Simulation summary

With RPBE on rescaled r²SCAN geometries, we obtain for an additional S atom in a-Ta2N (single cell, most stable site, neighbours Ta 2.51, 2.52, 2.52, 2.56, 2.61 Å, no ZPE) (remark: not checked against measurements; a most stable site has a host atom moved to another place, and a lower one may have been missed; a learned potential made the glass) a solution energy per atom at the energetically most favourable site, relative to spin-triplet S2(g) of -2.83 eV.

Calculations on an extra B atom in amorphous TaN (in one cell, at the most stable site, with nearby atoms Ta 2.20, Ta 2.28, Ta 2.28, Ta 2.32, Ta 2.36, Ta 2.41 Å away, without zero-point energy) with DFT-r2SCAN (remark: not checked against measurements; a most stable site has a host atom moved to another place, and a lower one may have been missed; a learned potential made the glass) yield a ΔE_sol per atom at the most stable site, referenced to α-B (rhombohedral) of -0.49 eV.

With DFT-r2SCAN, we obtain for an additional H atom in a-Ru80P20 (energetically most favourable site in one cell, with ruthenium neighbours 1.81, 1.87, 1.90 and 2.08 Å away, ZPVE omitted) (remark: this method missed its lab check on diffusion barriers; a learned potential made the glass) a solution energy per atom at the most stable site relative to H2 gas of 0.04 eV.

Calculations on an additional Br atom in a-WSi2 (in one cell, at the most stable site, with nearby atoms W 2.48, W 2.52, Si 2.81, Si 2.81 Å away, without zero-point energy) with DFT-r2SCAN (remark: not checked against measurements; a site's energy may be too low, if the glass itself settled; a most stable site has a host atom moved to another place, and a lower one may have been missed; a learned potential made the glass) yield a solution energy per atom at the most stable site relative to Br2 gas of 1.26 eV.

With RPBE on rescaled r²SCAN geometries, we obtain for an extra Cl atom in amorphous Ta50N32O18 (mean over cells, without zero-point energy) (remark: not checked against measurements; a cell of the glass isn't fully settled; a most stable site has a host atom moved to another place, and a lower one may have been missed; a learned potential made the glass) a solution energy per atom at the most stable site relative to Cl2 gas of -0.96 eV.

Calculations on an additional C atom in a-Ti42C17N41 (in one cell, at the most stable site, with nearby atoms C 1.32, Ti 2.12, Ti 2.13, Ti 2.14, Ti 2.29 Å away, without zero-point energy) with DFT-r2SCAN (remark: not checked against measurements; a most stable site has a host atom moved to another place, and a lower one may have been missed; a learned potential made the glass) yield a heat of solution per atom at the most favorable site, relative to diamond of 0.37 eV.

With PBEsol on rescaled r²SCAN geometries, we obtain for an additional N atom in a-Ru37Ta37N26 (average over simulation cells, zero-point energy not included) (remark: not checked against measurements; a learned potential made the glass) a solution energy per atom at the most stable site relative to N2 gas of -1.38 eV.

With DFT-r2SCAN, we obtain for an extra B atom in amorphous TiSi (in one cell, at the most stable site, with nearby atoms Si 2.11, Si 2.15, Si 2.19, Ti 2.30, Ti 2.32, Si 2.37, Ti 2.39, Ti 2.47, Ti 2.77 Å away, without zero-point energy) (remark: not checked against measurements; a learned potential made the glass) a ΔE_sol per atom at the most stable site, referenced to α-B (rhombohedral) of -0.80 eV.